KSbN2O8 (R-3), +3% biaxial strain in the (0001) plane / PBEsol0 / calculated min. direct gap: 4.354 eV
Pd5In (Pmm2, No. 25), on the lattice of Ag5In / DFT-LDA (remark: doubtful) / DOS near EF (about ±0.4 eV): 1.088 states/eV per atom
ScLuTa2O8 (Imm2) / DFT (PBE) / electron band mass: 1.00 m_e
calcium titanate (R3m, No. 160) / HSE06 hybrid DFT / calculated min. direct gap: 4.582 eV [expt.: CaTiO3 (orthorhombic perovskite, Pnma): smallest direct gap 3.5 eV (Gamma-Gamma, approximate)]
Ga2AlAs3 (P3m1, No. 156) / DFT-LDA / hole effective mass mh* harmonically averaged over directions: 0.143 m_e
GeSiO4 (Cmmm, No. 65), -2% biaxial strain in the (001) plane / SCAN / calculated min. direct gap: 3.879 eV
MgZnSnO4 (Imma, No. 74), +2% biaxial strain in the (001) plane / DFT (PBEsol) / cell volume per atom: 11.9 A^3/atom
zinc-blende indium antimonide, +3% biaxial strain in the (001) plane, other dimensions held / r2SCAN meta-GGA / strain-induced change in total energy: 17.63 meV/atom / mean biaxial stress (tension positive): 2.503 GPa
BiSbTe3 (P21/m, No. 11) / HSE06 hybrid DFT / calculated bandgap energy: 0.41 eV
IrAgCdSn (P21, No. 4), -0.8% biaxial strain in the (100) plane / DFT (PBE) / longest Ag–X distance (X = first-shell neighbor): 3.374 Å / strain along the (100) plane normal: 0.628 %
zinc-blende aluminum antimonide / LDA (VWN) (remark: doubtful) / electron band mass: 0.07 m_e [expt.: electron mass 0.3 m_e (optical)]
SmPd2Al2 (I4/mmm, No. 139) / DFT (PBEsol) / DOS near EF (about ±0.2 eV): 2.414 states/eV per atom / DOS spin polarization near EF: 72.51 % / largest single-site spin moment (m_max): 5.599 μB
KInS2 (R-3m, No. 166), +1.5% biaxial strain in the (0001) plane, other dimensions held / DFT (PBEsol) / lowest zone-centre optic mode frequency (negative when imaginary): 91.47 cm-1 / mean electronic dielectric constant ε∞: 5.645 / long-wavelength index of refraction (isotropic average): 2.376 / birefringence n∥ − n⊥ relative to the optic axis: -0.379
GeSSe, sheet / HSE06 hybrid DFT (remark: doubtful) / ionization potential: 6.53 eV
InAlO3 (R3c) / DFT (PBEsol) / a: 5.150 Å / cell length c: 13.34 Å / density: 6.172 g/cm3 / mean NN distance: 1.935 Å
CsW3Cl9 (P-3), +0.8% biaxial strain in the (0001) plane / DFT (PBEsol) (remark: doubtful: the average over energy may be far from the value at the Fermi level itself, and can even change the other way) / DOS near EF (about ±0.4 eV): 0.413 states/eV per atom